Computed values

With DFT (r2SCAN), we obtain for ZnMgSiO₄ (C2/m, No. 12) a lattice parameter along the a axis of 10.32 Å, a lattice parameter b of 5.947 Å and a c lattice constant of 4.820 Å.
In experiments on UAl2 (Fd-3m), a = 7.8 Å (Cu2Mg type (C15)). Calculations on UAl2 (Fd-3m) with DFT-PBEsol yield a lattice parameter along the a axis of 7.614 Å.
With DFT (r2SCAN), we obtain for O substituting for S (OS) in kesterite copper zinc tin sulphide (site fraction 1/16) a lattice parameter along the a axis of 5.396 Å, a c lattice constant of 10.73 Å, an average of the 4 shortest interatomic distances from the doping site of 2.300 Å and a volume change per atom of -1.486 %.
Calculations on Zr substituting for Ca (ZrCa) in ordered Ba₀.₅Sr₀.₂₅Ca₀.₂₅ (F-43m, No. 216) (site fraction 1/8) with DFT (r2SCAN) yield a lattice parameter along the a axis of 9.555 Å, an average of the 8 shortest interatomic distances from the doping site of 3.858 Å and a volume change per atom of -2.758 %.
With DFT-PBEsol, we obtain for Sc substituting for Sn (ScSn) in chalcopyrite zinc tin diarsenide (site fraction 1/10) a lattice parameter along the a axis of 5.832 Å, a c lattice constant of 11.73 Å, an average of the 4 shortest interatomic distances from the doping site of 2.609 Å and a volume change per atom of -0.462 %.
With DFT (r2SCAN), we obtain for Pb substituting for Mg (PbMg) in AgMgBa (Pnma, No. 62) (site fraction 1/8) a lattice parameter along the a axis of 8.083 Å, a lattice parameter b of 4.958 Å, a c lattice constant of 9.192 Å, an average of the 4 shortest interatomic distances from the doping site of 3.156 Å and a volume change per atom of -0.301 %.
With DFT (r2SCAN), we obtain for Sc5Ir4Pd (P4/mmm) a lattice parameter along the a axis of 3.175 Å, a c lattice constant of 16.81 Å, a density ρ of 10.78 g/cm3, a mean distance to the closest neighbouring atom of 2.783 Å and a shortest interatomic contact of 2.764 Å.
Calculations on Au substituting for Cu in Ti2CuAl3 (P3m1) (1 in 4) with DFT (r2SCAN) yield a lattice parameter along the a axis of 2.851 Å, a c lattice constant of 13.33 Å, an average of the 12 shortest interatomic distances from the doping site of 2.791 Å and a volume change per atom of 1.411 %.
With DFT (r2SCAN), we obtain for Nb₁₂Sc₈Ge₁₁As (Imm2, No. 44) a lattice parameter along the a axis of 10.82 Å, a lattice parameter b of 13.65 Å and a c lattice constant of 7.782 Å.
Calculations on S substituting for P (SP) in La₄GePTe₂ (P2/m, No. 10) (site fraction 1/4) with DFT (r2SCAN) yield a lattice parameter along the a axis of 7.673 Å, a lattice parameter b of 4.441 Å, a c lattice constant of 7.888 Å, an average of the 6 shortest interatomic distances from the doping site of 3.070 Å and a volume change per atom of -0.463 %.
Experimentally, NbS2 (rhombohedral, R3m) has a density of 4.4 g/cm³ (298 K). With r2SCAN+D3(BJ), we obtain for NbS₂ (niobium(IV) sulfide) (Cmcm, No. 63) a lattice parameter along the a axis of 3.332 Å, a lattice parameter b of 5.773 Å, a c lattice constant of 11.95 Å, a density ρ of 4.536 g/cm3, a mean distance to the closest neighbouring atom of 2.471 Å and an average distance d_avg from Nb to the 6 nearest atoms of 2.472 Å.
Measurements on PbO (P4/nmm) find a = 3.976, c = 5.023 Å (tetragonal) and a density of 9.13 g/cm³ (α). Calculations on PbO (P4/nmm) with HSE06+D3 yield a lattice parameter along the a axis of 3.971 Å, a c lattice constant of 5.223 Å, a density ρ of 9.000 g/cm3, a mean distance to the closest neighbouring atom of 2.310 Å and an average distance d_avg from Pb to the 4 nearest atoms of 2.310 Å.
With DFT (r2SCAN), we obtain for Ga substituting for Ir (GaIr) in CaIrO₃ (calcium iridate) (Cmcm, No. 63) (site fraction 1/6) a lattice parameter along the a axis of 3.140 Å, a lattice parameter b of 9.798 Å, a c lattice constant of 7.276 Å, an average of the 6 shortest interatomic distances from the doping site of 2.001 Å and a volume change per atom of -0.601 %.
Calculations on Ir substituting for Pt (IrPt) (site 2 of 4) in Pt₉NbSc₂ (P4/mmm, No. 123) (site fraction 1/18) with DFT (r2SCAN) yield a lattice parameter along the a axis of 3.976 Å, a c lattice constant of 11.90 Å, an average of the 12 shortest interatomic distances from the doping site of 2.790 Å and a volume change per atom of -0.338 %.
With DFT (r2SCAN), we obtain for Pb substituting for Si (PbSi) in FeZr₆Si₂ (P31m, No. 157) (site fraction 1/6) a lattice parameter along the a axis of 7.624 Å, a c lattice constant of 3.513 Å, an average of the 9 shortest interatomic distances from the doping site of 3.019 Å and a volume change per atom of 2.472 %.
Calculations on Ag substituting for Zn (AgZn) (site 1 of 3) in AlZn₃Ca₂ (Cm, No. 8) (8.33% Ag-doped) with DFT (r2SCAN) yield a lattice parameter along the a axis of 10.48 Å, a lattice parameter b of 4.524 Å, a c lattice constant of 7.348 Å, an average of the 10 shortest interatomic distances from the doping site of 3.019 Å and a volume change per atom of 0.559 %.
With DFT (r2SCAN), we obtain for W substituting for Mo (WMo) in Mo₂ZrN₃ (P6₃/mcm, No. 193) (site fraction 1/12) a lattice parameter along the a axis of 5.069 Å, a c lattice constant of 5.769 Å, an average of the 6 shortest interatomic distances from the doping site of 2.182 Å and a volume change per atom of 0.012 %.
Calculations on Co₃ZrSc₂ (P-3m1, No. 164) with DFT (r2SCAN) yield a lattice parameter along the a axis of 4.470 Å and a c lattice constant of 10.95 Å.
With DFT (r2SCAN), we obtain for MnPt₇Ge₂Bi₂ (I4/mmm, No. 139) a lattice parameter along the a axis of 3.931 Å and a c lattice constant of 30.30 Å.
Calculations on Ge₆S₃SeTe₂ (Pm, No. 6) with DFT-PBEsol yield a lattice parameter along the a axis of 6.934 Å, a lattice parameter b of 3.923 Å and a c lattice constant of 9.778 Å.
With DFT (r2SCAN), we obtain for As substituting for Ge (next to 2 Ge, 4 Mo and 5 Ti) in Ti4Mo2Ge5 (C2/c) (1 in 20) a lattice parameter along the a axis of 9.443 Å, a lattice parameter b of 16.81 Å, a c lattice constant of 5.191 Å, an average of the 11 shortest interatomic distances from the doping site of 2.792 Å and a volume change per atom of -0.035 %.
With DFT (r2SCAN), we obtain for Be₁₆PO₁₅ (Cm, No. 8) a lattice parameter along the a axis of 8.983 Å, a lattice parameter b of 10.90 Å and a c lattice constant of 6.559 Å.
With DFT (r2SCAN), we obtain for Cu substituting for Co (Cu_Co) in PtCo₂V (P4/mmm, No. 123) (site fraction 1/16) (remark: doubtful) a lattice parameter along the a axis of 3.688 Å, a c lattice constant of 3.668 Å, an average of the 12 shortest interatomic distances from the doping site of 2.630 Å and a volume change per atom of 0.465 %.
With DFT (r2SCAN), we obtain for Nb₇C₃N₄ (P-6m2, No. 187) a lattice parameter along the a axis of 2.996 Å and a c lattice constant of 20.04 Å.